Simulation summary

formula  space group  case  theory  remark  result  observed
niobium rhenium molybdenum selenide NbReMo$_{2}$Se$_{8}$  Pmm2  ε$_{biax}$ = +1.5% in the (010) plane  DFT-r2SCAN  -  density of states within about 0.4 eV of the Fermi level 0.396 states/eV per atom  -
B2 nickel monoaluminide  -  -  PBEsol+DMFT  -  largest lasting moment of a d shell in the paramagnet 0.028 μB; largest instantaneous moment of a d shell 0.929 μB; mass enhancement of the quasiparticles 1.155  -
Sr2Sc  I4/mmm  -  DFT (LDA)  doubtful  density of states within about 0.2 eV of the Fermi level 1.750 states/eV per atom; Drude plasma energy (mean over directions) 1.860 eV; Drude plasma energy (in the basal plane) 1.989 eV; Drude plasma energy (along c) 1.571 eV  -
intermetallic Ta$_{2}$Sn  I4/mmm  -  DFT-PBEsol  -  density of states within about 0.2 eV of the Fermi level 0.450 states/eV per atom; mean Fermi velocity 5.039 10⁵ m/s; Drude plasma energy (mean over directions) 4.300 eV; Drude plasma energy (in the basal plane) 4.092 eV; Drude plasma energy (along c) 4.689 eV; resistivity times mean free path, ρλ (mean over directions) 16.02 10⁻¹⁶ Ω m²  -
magnesium cadmium zinc sulfide Mg$_{2}$CdZnS$_{4}$  P$\bar{4}$2m  -  DFT-PBEsol  -  computed smallest direct gap 2.266 eV  -
potassium gold selenide K$_{3}$AuSe$_{2}$  R$\bar{3}$c  -  r2SCAN+D3(BJ)-ATM  doubtful: it includes the strain energy of another functional's geometry  energy of formation -1.13 eV/atom  -
beta-lead dioxide  -  uniaxial [100] strain of +0.75%  DFT-PBEsol  -  computed band gap 0.00 eV  unstrained PbO2 (β, P42/mnm): optical gap 1.7 eV
intermetallic Ca$_{2}$Au$_{3}$Ga  Cm  -  DFT-HSE06  -  density of states within about 0.2 eV of the Fermi level 0.432 states/eV per atom  -
bismuth sulfide  R$\bar{3}$c  -  PET-OMat-S+D3(BJ) (machine-learned potential)  -  mean lattice thermal conductivity at 300 K 1.578 W/(m K); lattice thermal conductivity across the c axis at 300 K 1.570 W/(m K); lattice thermal conductivity along the c axis at 300 K 1.595 W/(m K); mean lattice thermal conductivity at 300 K with a single isotope of each element 1.580 W/(m K)  Bi2S3 (Pnma): thermal conductivity 0.021 W/(cm K); Bi2S3 (orthorhombic, Pnma): thermal conductivity 0.61 W/(m K) (polycrystal, 298 K, undoped, spark plasma sintered, fine-grained)
Ta3Ti2CN4  P-6m2  -  r2SCAN-L  -  energy of formation -1.15 eV/atom  -
Y$_{4}$SeO$_{3}$F$_{4}$  I4mm  -  SevenNet-0 (machine-learned potential)  doubtful: the cell and its end members may not have kept one structure  energy of mixing from YOF and YSeF in the P4/nmm structure 192.1 meV/atom  -
calcium mercury zinc oxide Ca$_{2}$HgZn$_{3}$O$_{6}$  P3m1  -  DFT-r2SCAN  -  density 5.477 g/cm³; mean distance to the nearest neighbour 2.035 Å; lattice constant a 3.426 Å; lattice constant c 17.09 Å; mean distance from the Ca site to its 4 nearest neighbours 2.181 Å  -